Calculated properties

TiMnTe2 [Pnnm] was studied in r²SCAN+rVV10, where its calculated energy band gap equals 0.00 eV. Within r2SCAN, GaIr2Fe2Mn3 [P-4m2] is found to have a calculated energy band gap of 0.00 eV.